Q: What does PBE+U give for AgFe2Al3O8 (R3m)?
A: The E_f is -2.36 eV per atom.

Task: estimate the DFT (PBE) result for WMo7N8 (P3m1) (remark: doubtful: it includes the strain energy of another functional's geometry).
Answer: E_f -0.43 eV per atom

Q: What does DFT-LDA give for In3GaAs2Bi2 (R3m)?
A: The E_f is -0.05 eV per atom.

Task: estimate the DFT (PBE) result for Tb3Ni7B2 (P63/mmc).
Answer: E_f -0.50 eV per atom

Q: What does DFT (PBEsol) give for CaPbNb2O6 (P4mm)?
A: The E_f is -2.49 eV per atom.

Task: estimate the r2SCAN meta-GGA result for CuTe (F-43m).
Answer: E_f -0.06 eV per atom
In experiments on CuTe (Pmmn), the formation enthalpy is -6 kcal/mol (298 K).

Task: estimate the PET-OMat-S (machine-learned potential) result for W2Mo (Fmmm).
Answer: E_f -0.01 eV per atom

Q: What does DFT (PBE) give for Mn2CoBGe (I4/mcm)?
A: The E_f is -0.06 eV per atom.

Task: estimate the optB88-vdW result for TiZr2N3 (P-3m1).
Answer: E_f -1.94 eV per atom

Task: estimate the WC result for InAl5N6 (Cm).
Answer: E_f -1.38 eV per atom

Task: estimate the rev-vdW-DF2 result for W2Hf2S3Te5 (Pm).
Answer: E_f -0.58 eV per atom

Q: What does DFT-LDA give for SnZn2PAs (P4mm) (remark: doubtful: it includes the strain energy of another functional's geometry)?
A: The E_f is 0.09 eV per atom.